## a bilayer of GaSe-type GaInSe2 (Se-Ga-In-Se from the bottom) in AbbA CbbC stacking, sites lettered from the bottom, anions in capitals
HSE06 on r2SCAN+rVV10 geometries results
remark: not checked against measurements
calculated band-gap energy: 1.84 eV

## polar Pca2₁ HfO2 with cation-site fractions of 12.5% Sc and 6.25% W, unstressed, disorder represented by a single Hf26Sc4W2O64 quasirandom cell
HSE06 on r2SCAN+rVV10 geometries results
remark: not checked against measurements
calculated band-gap energy (counting any defect levels): 3.68 eV

## bilayer of H-MoSeTe (Se-Mo-Te from the bottom) on H-MoSeTe (Te-Mo-Se from the bottom) in AbA BcB stacking, stacking listed bottom to top, anions in uppercase
r2SCAN+rVV10 results
remark: not checked against measurements
calculated band-gap energy: 0.74 eV

## La:HfO2 in the antipolar Pbca phase, 6.25 cation% La, with compensating V_O on 1.56% of O sites, coherent with the (001) plane of the polar phase at 0% biaxial strain, in its own most stable orientation, one SQS supercell (Hf30La2O63)
r2SCAN+rVV10 results
remark: not checked against measurements
calculated band-gap energy (counting any defect levels): 4.11 eV

## perovskite CaTiO3 with 2 Sr for Ca and 2 Hf for Ti in 8 formula units, one quasi-random cell, stress-free, space group Cc
HSE06 on r2SCAN+rVV10 geometries results
remark: not checked against measurements
calculated band-gap energy: 4.27 eV

## HfO2:(Al,H) in the polar Pca2₁ phase, 6.25% cation-site Al and 3.12% anion-site H, fully relaxed, one Hf30Al2O62H2 SQS, uniform switching through the tetragonal P4_2/nmc structure
HSE06 on r2SCAN+rVV10 geometries results
remark: the tetragonal structure is distorted
calculated band-gap energy (at the transition state): 5.98 eV

## Ca-substituted ZnO in the rocksalt structure (Ca cation-site fraction 41.7%), unstressed, disorder represented by a single Zn28Ca20O48 quasirandom cell
HSE06 on r2SCAN+rVV10 geometries results
remark: this method missed its lab check
calculated band-gap energy (counting any defect levels): 3.64 eV

## polar o-HfO2 with 12.5% of the cations replaced by Ce, (001) epitaxial film, biaxial strain of -2%, alloy modelled by one Hf28Ce4O64 SQS, spatially uniform switching where the spacer layers turn polar and the polar layers turn into spacers
HSE06 on r2SCAN+rVV10 geometries results
calculated band-gap energy (at the transition state): 4.14 eV

## 6-layer MoS2 stack with AbA CaC AbA BcB CaC AbA stacking, stacking listed bottom to top, anions in uppercase
HSE06 on r2SCAN+rVV10 geometries results
remark: not checked against measurements
calculated band-gap energy: 1.41 eV

## AlN (wurtzite), Sb content 33.3% of cation sites, unstressed, disorder represented by a single Al32Sb16N48 quasirandom cell
HSE06 on r2SCAN+rVV10 geometries results
remark: this method missed its lab check
calculated band-gap energy (counting any defect levels): 0.81 eV

## polar o-HfO2 with 12.5% of the cations replaced by Gd and 3.12% of the O sites left vacant as compensation, (001) thin film, in-plane biaxial strain 0%, one Hf28Gd4O62 quasirandom supercell, homogeneous ferroelectric switching with the path passing through the tetragonal polymorph
HSE06 on r2SCAN+rVV10 geometries results
remark: 4f levels left out
calculated band-gap energy (at the transition state): 5.58 eV

## perovskite (KTaO3)_8 containing 1 substitutional Nb at Ta positions, fully relaxed, space group R3m
DD-PBE0 on r2SCAN+rVV10 geometries results
remark: not checked against measurements
calculated band-gap energy: 3.63 eV

## monoclinic (P21/c) ZrO2 with Al on 6.25% of the cation sites and H on 3.12% of the anion sites, stress-free, one quasi-random Zr30Al2O62H2 cell
DFT (PBEsol) results
remark: not checked against measurements
calculated band-gap energy (counting any defect levels): 3.39 eV

## SnS-type monolayer of PbGeS2 (Ge and S above, Pb and S below), polar input structure, geometry optimized
HSE06 on r2SCAN+rVV10 geometries results
remark: not checked against measurements; another form is lower than the polar one
calculated band-gap energy: 1.84 eV

## polar orthorhombic (Pca21) Hf0.5Zr0.5O2 with uncompensated vacancies on 3.12% of the O sites, (111) film at +2% biaxial strain, one quasi-random Hf16Zr16O62 cell, uniform polarization reversal through the tetragonal structure
HSE06 on r2SCAN+rVV10 geometries results
remark: the tetragonal structure is distorted
calculated band-gap energy (at the transition state): 1.95 eV

## Si-doped m-Hf0.25Zr0.75O2 (P21/c), 3.12 cat% Si, unstressed, disorder represented by a single Zr24Hf7SiO64 quasirandom cell
r2SCAN+rVV10 results
remark: not checked against measurements
calculated band-gap energy (counting any defect levels): 4.18 eV